DFT results

compound & system & method & remark & difference in vacancy-mediated diffusion activation energy from W self-diffusion, taken as barrier difference less vacancy binding energy [eV] \\
\hline
W-site Re in amorphous Ni55W45 & averaged over the different sites & RPBE on r2SCAN geometries & the same calculation in r2SCAN missed its lab check; a learned potential made the glass; only 1 site gave a value; sites were chosen for an easy hop of the host's atom & 0.12 \\